crystal, space group, system, functional, remark, result
inverse perovskite Ca₃NTl, -, (110) surface plane, DFT-PBEsol, -, surface energy σ 0.87 J m-2
monoclinic B₂BiInO₆, "C2, no. 5", (110) surface plane, DFT-r2SCAN, -, surface energy σ 0.69 J m-2
monoclinic As₄S₃Te₃, "Cm, no. 8", -, "the study of doping limits (r²SCAN+rVV10, against HSE06's band edges)", -, "n-type dopability limit below the conduction-band minimum (CBM) 0.67 eV; p-type dopability limit above the valence band edge 0.21 eV; lower of the two doping limits, each measured into the gap from its band edge 0.21 eV"
orthorhombic AlGeY, "Cmcm, no. 63", -, DFT-r2SCAN, -, modulus of elasticity in shear 62 GPa; Young's modulus (Y) 150 GPa
rhombohedral Au₃₁KS₁₆, "R-3m, no. 166", (01-12) surface plane, DFT-r2SCAN, perhaps lowered by a distortion, surface energy σ 0.45 J m-2
tetragonal Al₈Fe₄Th, "I4/mmm, no. 139", (100) surface plane, DFT-r2SCAN, -, surface energy σ 1.63 J m-2
monoclinic K₂Mo₃O₁₀, "C2/c, no. 15", (310) surface plane, DFT-r2SCAN, -, surface energy σ 0.30 J m-2
monoclinic Ag₃RbS₂, "C2/m, no. 12", Hᵢ, "the study of a defect (r²SCAN, against HSE06's band edges)", -, mid-gap defect formation energy in the most favourable chemical-potential limit 1.04 eV